DFT results

According to DFT (r2SCAN), Zn occupying the Al site at the (211) twin boundary in θ-CuAl2 (areal solute density 2.71 atoms/nm²) (remark: may include another fault beside the boundary) has a shortest Zn-Cu distance of 2.45 Å, a shortest Zn-Al distance of 2.52 Å, a Bader charge of the Zn solute of -0.51 e and an expansion normal to the boundary, relative to the clean one of -0.02 Å.